DFT results

Task: estimate the HSE result for the neutral point defect V_Pb (site 1 of 6) in Cd2Pb6SeTe7 (Pm, monoclinic) (32-atom cell, μ_i = μ_i(pure element)) (remark: doubtful: it includes the strain energy of another functional's geometry).
Answer: formation enthalpy 2.2 eV

Q: What does r2SCAN-L give for In4Cu3Ni5 (P2/m, monoclinic)?
A: The DOS within ~0.4 eV of E_F is 0.518 states/eV per atom.

Task: estimate the GGA-PBEsol result for the (10-10) In2TaTi3 surface (P-3m1, trigonal) (film 12.1 angstroms in thickness).
Answer: surface energy σ 2.0 J/m2

Q: What does GGA-PBEsol give for a (11-20) thin film of AlGa4N2P3 (roughly 7 angstroms thick, using the ordered phase's crystallographic axes, outermost phosphorus atoms replaced by antimony)?
A: The average nearest-neighbor distance is 2.093 Å, the vertical height h between the lowest and highest atoms is 7.223 Å and the substituent–host nearest-neighbor distance in the film is 2.541 Å.

Q: What does r²SCAN give for the point defect Ti_Bi in BiCd2YO6 (R3, rhombohedral) (1 out of 4)?
A: The energy of substitution is -5.0 eV.

Task: estimate the r2SCAN+SOC result for the point defect Al_In (site 3 of 3) in Ga3In3P2Sb4 (Cm, monoclinic) (1 out of 9).
Answer: DOS within ~0.4 eV of E_F 0.074 states/eV per atom

Task: estimate the PET-OMat-S (machine-learned potential) result for the (110) Sc7Y3 surface (C2/m, monoclinic) (film 9.0 angstroms in thickness).
Answer: surface energy σ 1.0 J/m2

Q: What does GGA-PBEsol give for the neutral point defect Ga_i in AlGa3PAs3 (Pc, monoclinic) (32-atom cell, μ_i = μ_i(pure element))?
A: The formation enthalpy is 2.3 eV.

Task: estimate the r²SCAN result for the neutral point defect Te_Sn in SnCuAgTe3 (P21/m, monoclinic) (24-atom cell, μ_i = μ_i(pure element)).
Answer: formation enthalpy 0.6 eV

Q: What does LDA give for AlTa3C (Cmcm, orthorhombic) (remark: doubtful: it includes the strain energy of another functional's geometry)?
A: The E_f is -0.5 eV atom⁻¹.

Task: estimate the MACE-MPA-0 (machine-learned potential) result for IrBaGe (P4/nmm, tetragonal).
Answer: G_Hill 16.52 GPa, isotropic Young's modulus in the Voigt–Reuss–Hill (VRH) scheme 41.05 GPa, second-order elastic constant C11 87.02 GPa, second-order elastic constant C12 17.21 GPa, second-order elastic constant C13 10.09 GPa and second-order elastic constant C33 27.62 GPa

Q: What does r²SCAN give for the (010) surface of InAuZrTe3 (P21/m) (6.1 Å film)?
A: The work function φ is 4.8 eV.